DFT results

Formula & Space group & Case & Theory & Remark & E$_{form}$ [eV] \\
\hline
Cu2NF & P-4m2 & neutral Cu vacancy, 32-atom cell, from the pure elements & PET-OMat-S (machine-learned potential) & - & 1.08 \\
antimony telluride & No. 166 & neutral Cu interstitial (Cu$_{\mathrm{i}}$), 35-atom cell, Sb-rich & PBE+D3(BJ) & - & 1.04 \\
magnesium oxide & No. 139 & neutral Li interstitial (Li$_{\mathrm{i}}$), under -1.2% of biaxial strain in the (001) plane, 32-atom cell, Mg-rich & DFT-PBE & - & 5.38 \\
M'-type yttrium tantalate & - & neutral Y antisite on the Ta site (Y$_{\mathrm{Ta}}$), 24-atom cell, from the pure elements & DFT-PBE & - & 4.14 \\
rock-salt ZrC & Fm-3m & neutral Zr vacancy, 54-atom cell, Zr-rich & MACE-MPA-0 (machine-learned potential) & - & 8.11 \\
MoB4 & Immm & neutral Mo vacancy, 25-atom cell, Mo-rich & DFT-PBEsol & - & 5.20 \\
BaSr$_{2}$Ti$_{3}$O$_{9}$ & No. 164 & neutral Ti vacancy (V$_{\mathrm{Ti}}$) (site 1 of 2), 30-atom cell, from the pure elements & MS2 & doubtful: it includes the strain energy of another functional's geometry & 14.71 \\
Ga$_{3}$PSb$_{2}$ & No. 156 & neutral Sb vacancy (V$_{\mathrm{Sb}}$) (site 3 of 4), 36-atom cell, from the pure elements & DFT-PBE & - & 2.08 \\
Sn$_{3}$GeSi$_{2}$N$_{8}$ & No. 6 & neutral Sn antisite on the Si site (Sn$_{\mathrm{Si}}$) (site 2 of 2), 28-atom cell, from the pure elements & RPBE & doubtful: it includes the strain energy of another functional's geometry & 3.70 \\
Na$_{2}$SeO & No. 123 & neutral Se vacancy (V$_{\mathrm{Se}}$), 32-atom cell, from the pure elements & DFT-PBE & - & 0.13 \\
Si7Ge6Sn & Cm & neutral Si vacancy (site 7 of 7), 42-atom cell, from the pure elements & DFT-r2SCAN & doubtful: it includes the strain energy of another functional's geometry & 3.15 \\
KNaSb$_{2}$O$_{6}$ & No. 146 & neutral Sb vacancy (V$_{\mathrm{Sb}}$) (site 1 of 2), 30-atom cell, from the pure elements & DFT-PBE & - & 12.21 \\